{"compound": "InSbTe2Se", "system": "two-dimensional structure", "method": "PBE", "conduction band minimum below the vacuum level [eV]": 5.19}
{"compound": "Pb3Se2Te(010)", "space_group": "C2/m", "system": "20.2-Å-thick slab", "method": "WC", "conduction band minimum below the vacuum level [eV]": 4.33}
{"compound": "Bi2Te3", "space_group": "R-3m", "system": "two-dimensional structure, 1-layer slab", "measured": "Bi2Te3 (R-3m): electron affinity 5.2 eV", "method": "LDA", "conduction band minimum below the vacuum level [eV]": 4.56}
{"compound": "Ga2SbBi(11-20)", "space_group": "R3m", "system": "8.9-Å-thick slab", "method": "PBEsol", "conduction band minimum below the vacuum level [eV]": 4.06}
{"compound": "In2BAlN4", "space_group": "I-4", "system": "(100) surface, 11.4 Å film", "method": "PBEsol", "conduction band minimum below the vacuum level [eV]": 4.71}
{"compound": "LiAlO2", "space_group": "P41212", "system": "(001) surface, 4.7 Å film", "method": "PBE0@PBE", "conduction band minimum below the vacuum level [eV]": 1.88}
{"compound": "ZnMg3O4(100)", "space_group": "I4/mmm", "system": "4.3-Å-thick slab", "method": "LDA", "conduction band minimum below the vacuum level [eV]": 2.68}
{"compound": "CuPt-ordered AlGaAs2(11-20)", "system": "4.0-Å-thick slab", "method": "MS2", "conduction band minimum below the vacuum level [eV]": 3.70}
{"compound": "Mg2Na2SbAs(110)", "space_group": "Pmma", "system": "9.0-Å-thick slab", "method": "PBE", "conduction band minimum below the vacuum level [eV]": 3.11}
{"compound": "AlBN2(11-20)", "space_group": "R3m", "system": "4.3-Å-thick slab", "method": "PBEsol", "conduction band minimum below the vacuum level [eV]": 4.01}
{"compound": "Sn2S3Se", "space_group": "Cm", "system": "two-dimensional structure, 1-layer slab", "method": "optB86b-vdW", "remark": "doubtful", "conduction band minimum below the vacuum level [eV]": 5.28}
{"compound": "gamma-GaSe", "space_group": "R3m", "system": "two-dimensional structure, 2-layer slab", "measured": "GaSe (phase not stated): electron affinity 3.35 eV", "method": "PBE+D3(BJ)", "conduction band minimum below the vacuum level [eV]": 3.99}
{"compound": "HfGeO4", "space_group": "Cmmm", "system": "(100) surface, 12.9 Å film", "method": "vdW-DF2", "conduction band minimum below the vacuum level [eV]": 7.00}
{"compound": "Bi2Sb2Se3Te3", "space_group": "C2/m", "system": "sheet, 2 layers", "method": "HSE06@PBE", "conduction band minimum below the vacuum level [eV]": 4.49}
{"compound": "wurtzite AlP(10-10)", "space_group": "P63mc", "system": "13.5-Å-thick slab", "method": "MS2", "conduction band minimum below the vacuum level [eV]": 3.82}
{"compound": "BiSbS2I2", "space_group": "Pmn21", "system": "sheet, 2 layers", "method": "PBE+D3", "conduction band minimum below the vacuum level [eV]": 4.20}